Computed values

crystal & method & remark & result \\
\hline
Ni3Ti on top of amorphous Al2O3 & r2SCAN meta-GGA & a learned potential made the glass & workfunction of the detached gate metal 4.015 eV; unrelaxed Wad 2.022 J m-2 \\
Hf(0001) on MgO(001) (rock salt structure) & r2SCAN+rVV10 & - & vertical distance across the interface 2.57 Å \\